Calculated properties

O vacancy near the interface of SiO2 on the ±c polar faces of 4H-SiC, 5.3 Å into the amorphous SiO2 from interface 2, the C face, (000-1), of 4H-SiC against SiO2, at a site bonded to 2 Si
functional: TASK
remark: one site in one model; a metastable level in HSE06; the same calculation in HSE06 missed its lab check
thermodynamic charge-state transition energy (+2/+1) measured from the valence band top of 4H-SiC: 0.72 eV